Calculated properties

PBEsol predicts that cubic AgV3 in Pm-3n has a lowest optical phonon at the zone centre (negative if imaginary) of 94.10 cm⁻¹.
PET-MAD-S 1.6 (machine-learned potential) gives trigonal As2In4NP in P3m1 a lowest optical phonon at the zone centre (negative if imaginary) of 37.26 cm⁻¹.
PET-OMat-S (machine-learned potential) gives hexagonal NiPTa in P6_3/mmc a lowest optical phonon at the zone centre (negative if imaginary) of 89.59 cm⁻¹.
PBEsol predicts that monoclinic SrTiO3 (strontium titanium trioxide) in P2_1/m has a lowest optical phonon at the zone centre (negative if imaginary) of 62.00 cm⁻¹.
r²SCAN+D4 predicts that rhombohedral HNaSeZn in R-3m has a lowest optical phonon at the zone centre (negative if imaginary) of 52.39 cm⁻¹, a mean electronic relative permittivity of 4.619, a long-wavelength refractive index (mean over directions) of 2.149 and a birefringence (extraordinary less ordinary index) of -0.261.
PET-OMat-S (machine-learned potential) predicts that tetragonal PtTa in P4/nmm (+3% biaxial strain in the (100) plane, other dimensions held) has a lowest optical phonon at the zone centre (negative if imaginary) of 85.45 cm⁻¹.
r²SCAN gives tetragonal AsIn3Sb2 in P-4m2 a lowest optical phonon at the zone centre (negative if imaginary) of 33.20 cm⁻¹, a mean lattice thermal conductivity at 300 K of 10.55 W/(m K), a lattice thermal conductivity across the c axis at 300 K of 11.43 W/(m K), a lattice thermal conductivity along the c axis at 300 K of 8.801 W/(m K) and a mean lattice thermal conductivity at 300 K with a single isotope of each element of 10.59 W/(m K).
LDA gives L21 GaNi2Ti a lowest optical phonon at the zone centre (negative if imaginary) of 122.8 cm⁻¹.
PBEsol predicts that MnOsAl in P4/nmm has a lowest optical phonon at the zone centre (negative if imaginary) of 124.0 cm⁻¹.
MACE-MPA-0 (machine-learned potential) predicts that rhombohedral As5BGa4 in R3m (-1% uniaxial strain along [11-20]) has a lowest optical phonon at the zone centre (negative if imaginary) of 43.69 cm⁻¹.
HSE06 predicts that β-elemental tin (+0.5% uniaxial strain along [001]) has a lowest optical phonon at the zone centre (negative if imaginary) of 48.01 cm⁻¹.
r²SCAN+D3(BJ) predicts that rhombohedral ClH6IO2 in R3m has a lowest optical phonon at the zone centre (negative if imaginary) of 68.38 cm⁻¹.
HISS gives kotulskite (PdTe) in P63/mmc (-0.75% uniaxial strain along [0001]) a lowest optical phonon at the zone centre (negative if imaginary) of 76.40 cm⁻¹.
HSE06 predicts that tetragonal Ga2GeMg in P4/mmm has a lowest optical phonon at the zone centre (negative if imaginary) of -29.80 cm⁻¹.
PBEsol gives monoclinic AlGaIn2Se4 in C2 a lowest optical phonon at the zone centre (negative if imaginary) of 30.28 cm⁻¹, a mean electronic relative permittivity of 11.29 and a long-wavelength refractive index (mean over directions) of 3.359.
SevenNet-0 (machine-learned potential) gives hexagonal GaHf4InN2 in P-6m2 a lowest optical phonon at the zone centre (negative if imaginary) of 34.76 cm⁻¹.
SevenNet-l3i5 (machine-learned potential) predicts that trigonal Bi2CoO6 in P-31m (+2.4% uniaxial strain along [0001], other dimensions held) has a lowest optical phonon at the zone centre (negative if imaginary) of 44.22 cm⁻¹.
PBEsol gives orthorhombic B4CuFe3Pr2 in C222 a lowest optical phonon at the zone centre (negative if imaginary) of 108.6 cm⁻¹.
PBEsol predicts that rhombohedral MgSe2Te3Zn4 in R3m (+1% uniaxial strain along [1-100]) has a lowest optical phonon at the zone centre (negative if imaginary) of 25.99 cm⁻¹.
r²SCAN predicts that rhombohedral ordered Sc0.5Al0.5N in R-3m (-0.8% uniaxial strain along [11-20]) has a lowest optical phonon at the zone centre (negative if imaginary) of 219.7 cm⁻¹, a mean lattice thermal conductivity at 300 K of 28.18 W/(m K), a lattice thermal conductivity across the c axis at 300 K of 27.77 W/(m K), a lattice thermal conductivity along the c axis at 300 K of 29.00 W/(m K) and a mean lattice thermal conductivity at 300 K with a single isotope of each element of 28.18 W/(m K).
PET-OMAD-S (machine-learned potential) predicts that hexagonal Ir2Si3Ti3 in P-62m has a lowest optical phonon at the zone centre (negative if imaginary) of 89.90 cm⁻¹.
SevenNet-0 (machine-learned potential) gives RbFeSe2 in I-4m2 (remark: not the ground state) a lowest optical phonon at the zone centre (negative if imaginary) of 60.85 cm⁻¹.
PBEsol predicts that tetragonal Al2InN4Sc in P-4m2 (at 5 GPa) has a lowest optical phonon at the zone centre (negative if imaginary) of 113.3 cm⁻¹, a mean lattice thermal conductivity at 300 K of 59.27 W/(m K), a lattice thermal conductivity across the c axis at 300 K of 78.17 W/(m K), a lattice thermal conductivity along the c axis at 300 K of 21.45 W/(m K) and a mean lattice thermal conductivity at 300 K with a single isotope of each element of 59.48 W/(m K).
PBEsol gives tetragonal AlBeGaSe4 in I-4 (+1.6% biaxial strain in the (001) plane, other dimensions held) a lowest optical phonon at the zone centre (negative if imaginary) of 90.64 cm⁻¹.
r²SCAN predicts that cubic Ca3Cd in Pm-3m has a lowest optical phonon at the zone centre (negative if imaginary) of 66.83 cm⁻¹.
MACE-MPA-0 (machine-learned potential) predicts that tetragonal BeCd3O4 in I-42m has a lowest optical phonon at the zone centre (negative if imaginary) of 84.99 cm⁻¹.
PET-OMAD-S+D3(BJ) (machine-learned potential) predicts that rhombohedral ordered Li2S0.5Se0.5 in R-3m has a lowest optical phonon at the zone centre (negative if imaginary) of 111.3 cm⁻¹.
SevenNet-0 (machine-learned potential) gives tetragonal Al2SrZn2 in I4/mmm a lowest optical phonon at the zone centre (negative if imaginary) of 86.27 cm⁻¹.
r²SCAN predicts that Ti2Mo2Ru in I4/mmm has a lowest optical phonon at the zone centre (negative if imaginary) of 127.8 cm⁻¹.
PBEsol gives monoclinic Ta2O5 (ditantalum pentoxide) in C2/m (at 12 GPa) a lowest optical phonon at the zone centre (negative if imaginary) of -153.0 cm⁻¹, a mean electronic relative permittivity of 5.405 and a long-wavelength refractive index (mean over directions) of 2.325. As measured, Ta2O5 (phase not stated) at ambient pressure has an electronic permittivity of 4.84 (from refractive index squared) and a refractive index of 2.28 (at 400 nm).
r²SCAN gives YbCd2Sb2 in P-3m1 a lowest optical phonon at the zone centre (negative if imaginary) of 50.25 cm⁻¹.
PBEsol predicts that orthorhombic CNNb2Ta2 in Imm2 has a lowest optical phonon at the zone centre (negative if imaginary) of 126.0 cm⁻¹.